compound, case, theory, remark, result
gas-phase reaction Si(OCH3)3(CH2CH2CH3) + Si(OH)2(OSiH3)2 → Si(OCH3)2(CH2CH2CH3)(OSi(OH)(OSiH3)2) + CH3OH, second reactant: a molecular model of a geminal silanol; surface modeled: silica, r2SCAN-D4//ωB97X-D3(BJ), not checked against measurements, singlet TS enthalpy relative to isolated reactants (T = 298 K) 48.9 kJ mol⁻¹
"PtCl₂(CO)₂ + CH₃ → PtCl(CO)₂ + CH₃Cl (abstraction, gas phase)", -, ωB97M-V//ωB97X-D3(BJ), this method missed its lab check on activation energies; strong spin-orbit coupling is left out, activation enthalpy at 298 K relative to the separated reactants on the doublet surface 52.3 kJ mol⁻¹
the gas-phase reaction MoO(OiPr)4 → MoO(OH)(OiPr)3 + propene, -, r2SCAN-D4//PBE0-D3(BJ), not checked against measurements, "ΔH‡ (298 K), one step 208.9 kJ mol⁻¹"
reaction ScBr₃(g) + Si₂H₆(g) → Sc(SiH₃)Br₂(g) + SiH₃Br(g), -, PBE0-D3(BJ)//ωB97X-D3(BJ), not checked against measurements; the saddle lies below the separated products, singlet TS enthalpy relative to isolated reactants (T = 298 K) 81.2 kJ mol⁻¹
the gas-phase reaction AlH(CH3)Cl → AlCl + CH4, -, CCSD(T)//PBE0-D3(BJ), the same calculation in ωB97M-V missed its lab check on main-group barriers, enthalpy of activation at 298 K for a single step 331.6 kJ mol⁻¹
gas-phase reaction Pt(CH2CHCH2)2 → PtH(CH2CHCH2) + CH2CCH2, -, rev-vdW-DF2//PBE0-D3(BJ), "the same calculation in ωB97M-V missed its lab check on main-group barriers; the saddle lies below the separated products; a bond opens before this saddle, over an unknown barrier", enthalpy of activation at 298 K for a single step 121.0 kJ mol⁻¹
gas-phase reaction AlMe2(vinyl) → AlHMe2 + C2H2, -, ωB97M-V//PBE0-D3(BJ), not checked against measurements, "ΔH‡ (298 K), one step 191.9 kJ mol⁻¹; ΔG‡ (298 K, 1 bar), one step 197 kJ mol⁻¹; ΔG‡ (500 K, 1 bar), one step 198 kJ mol⁻¹; ΔG‡ (700 K, 1 bar), one step 198 kJ mol⁻¹"
the gas-phase reaction MoOF4 + cyclo[NHSiH2NHSiH2] → MoO(cyclo[NSiH2NHSiH2])F3 + HF, second reactant: a molecular model of a silazane ring of two Si; surface modeled: silicon nitride, ωB97M-V//ωB97X-D3(BJ) (ωB97X-V for some structures), not checked against measurements; the saddle lies below the separated products; a structure keeps a stray imaginary mode, singlet TS enthalpy relative to isolated reactants (T = 298 K) 15.3 kJ mol⁻¹
gas-phase reaction B(OMe)3 + H2O → B(OH)(OMe)2 + MeOH, -, PBE0-D3(BJ), not checked against measurements; the barrier from the reactants' complex may be much higher, "ΔH‡ (298 K), one step, relative to separated reactants 85.0 kJ mol⁻¹; entropy change from separated reactants to the transition state of one step (298 K, 1 bar) -145 J/(mol K)"
the gas-phase ligand exchange GeH4 + AlCl3 → GeH3Cl + AlHCl2, -, PW6B95-D3(BJ)//ωB97X-D3(BJ), not checked against measurements; the saddle lies below the separated products, singlet TS enthalpy relative to isolated reactants (T = 298 K) 70.2 kJ mol⁻¹
gas-phase reaction Zr(iPr)(NMe2)3 → ZrH(NMe2)3 + propene, -, PBE0-D3(BJ), not checked against measurements, "ΔH‡ (298 K), one step 125.6 kJ mol⁻¹; STS − S_reactants at 298 K and 1 bar, single step -15 J/(mol K)"
gas-phase reaction Ga(NEt2) → GaH + EtN=CHMe, -, ωB97M(2)//PBE0-D3(BJ), not checked against measurements; the saddle lies below the separated products, "ΔH‡ (298 K), one step 134.9 kJ mol⁻¹"
the gas-phase protolysis MoF6 + HN(CH3)2 → Mo(N(CH3)2)F5 + HF, -, PBE0-D3(BJ)//ωB97X-D3(BJ), the same calculation in ωB97M-V missed its lab check on activation energies, singlet TS enthalpy relative to isolated reactants (T = 298 K) 45.6 kJ mol⁻¹
the gas-phase reaction Al(CH3)ClI → AlCl + CH3I, -, RPBE//PBE0-D3(BJ), the same calculation in ωB97M-V missed its lab check on main-group barriers, enthalpy of activation at 298 K for a single step 343.6 kJ mol⁻¹
gas-phase formation of MoHCl₄ and SiH₃SiH₂Cl from MoCl₅ and Si₂H₆ via ligand exchange, -, r2SCAN-D4//ωB97X-D3(BJ), not checked against measurements, activation enthalpy at 298 K relative to the separated reactants on the doublet surface 52.5 kJ mol⁻¹
gas-phase reaction SnI4 + H2O → SnI3(OH) + HI, -, ωB97M(2)//PBE0-D3(BJ), not checked against measurements; the barrier from the reactants' complex may be much higher, "ΔH‡ (298 K), one step, relative to separated reactants 90.7 kJ mol⁻¹"
gas-phase reaction CoHBr → Co + HBr, -, ωB97M(2)//PBE0-D3(BJ), not checked against measurements, "ΔH‡ (298 K), one step 232.2 kJ mol⁻¹"
gas-phase reaction B(NEtMe)3 → B(NHMe)(NEtMe)2 + C2H4, -, r2SCAN-D4//PBE0-D3(BJ), not checked against measurements, "ΔH‡ (298 K), one step 282.1 kJ mol⁻¹"
the gas-phase reaction Co(EtCp)2 + H2O → Co(EtCp)(OH) + EtCpH, -, ωB97M-V//PBE0-D3(BJ), not checked against measurements; a ground state's spin is unsure; the products need a change of spin; the barrier from the reactants' complex may be much higher, "ΔH‡ (298 K), one step, relative to separated reactants 115.6 kJ mol⁻¹; one-step free-energy barrier at T = 298 K and p = 1 bar, measured from the isolated reactants 157 kJ mol⁻¹; one-step free-energy barrier at T = 500 K and p = 1 bar, measured from the isolated reactants 187 kJ mol⁻¹; one-step free-energy barrier at T = 700 K and p = 1 bar, measured from the isolated reactants 218 kJ mol⁻¹"
gas-phase metathesis [CoCl₂(tmeda)] + Si₂H₆ → [CoHCl(tmeda)] + SiH₃SiH₂Cl, tmeda: tetramethylethylenediamine, ωB97M-V//ωB97X-D3(BJ), not checked against measurements, "ΔH_act at 298 K (quartet PES, separated reactants as zero) 96.1 kJ mol⁻¹"
the gas-phase reaction SiBr(CH3)3 → Si(CH2)(CH3)2 + HBr, -, optB88-vdW//PBE0-D3(BJ), the same calculation in ωB97M-V missed its lab check on main-group barriers; the saddle lies below the separated products, enthalpy of activation at 298 K for a single step 267.6 kJ mol⁻¹
the gas-phase reaction TiI4 + H2O → TiI3(OH) + HI, -, PBE0-D3(BJ), not checked against measurements; the barrier from the reactants' complex may be much higher, "ΔH‡ (298 K), one step, relative to separated reactants 37.8 kJ mol⁻¹; entropy change from separated reactants to the transition state of one step (298 K, 1 bar) -120 J/(mol K)"
the gas-phase reaction SiMe3Cl + HF → SiMe3F + HCl, -, ωB97M-V//PBE0-D3(BJ), not checked against measurements; the barrier from the reactants' complex may be much higher, "ΔH‡ (298 K), one step, relative to separated reactants 105.4 kJ mol⁻¹; one-step free-energy barrier at T = 298 K and p = 1 bar, measured from the isolated reactants 145 kJ mol⁻¹; one-step free-energy barrier at T = 500 K and p = 1 bar, measured from the isolated reactants 174 kJ mol⁻¹; one-step free-energy barrier at T = 700 K and p = 1 bar, measured from the isolated reactants 203 kJ mol⁻¹"
gas-phase reaction Si(CH3)2(N(CH3)2)2 + Si(NH2)(OSiH3)3 → Si(CH3)2(N(CH3)2)(NHSi(OSiH3)3) + HN(CH3)2, second reactant: a molecular model of an amino group on oxide; surface modeled: silicon oxynitride, PW6B95-D3(BJ)//ωB97X-D3(BJ), not checked against measurements, singlet TS enthalpy relative to isolated reactants (T = 298 K) 100.3 kJ mol⁻¹